TiO₂-B by SevenNet-0 (machine-learned potential) => formation energy -3.10 eV/atom; vs measured: TiO2 (phase not stated): formation enthalpy -944 kJ/mol (298 K)
PbHgSe₂ (No. 115) by PBE0 => computed smallest direct gap 1.980 eV
GeSi₃O₈ (No. 5), under biaxial strain of -1.6% in the (100) plane by HSE06@PBE => computed band gap 6.75 eV
NbCoAs (No. 62) by PBE => net magnetic moment 0.00 μB/atom